DFT results

MgYB6 (space group Cmmm, #65) by r2SCAN meta-GGA => shear modulus 105 GPa, Young's modulus 255 GPa
V2CrIr4Zn (space group P4/mmm) by r2SCAN meta-GGA => shear modulus 121 GPa, Young's modulus 316 GPa
β-MnO2 (space group P42/mnm) by DFT (PBE) => shear modulus 103 GPa, Young's modulus 269 GPa
Os3Si4As3 (space group Im-3m, #229) by r2SCAN+rVV10 => shear modulus 136 GPa, Young's modulus 333 GPa
Hf3GeB4 (space group P-6m2, #187) by DFT (PBE) => shear modulus 150.6 GPa, Young's modulus 359 GPa
SnPd2Li4Si (space group P-4m2, #115) by r2SCAN meta-GGA => shear modulus 37 GPa, Young's modulus 95 GPa
MAX-phase GaV2N, no spin by r2SCAN meta-GGA => shear modulus 107 GPa, Young's modulus 269 GPa
GdScTa2B6 (space group Pmn21) by r2SCAN meta-GGA => shear modulus 163 GPa, Young's modulus 385 GPa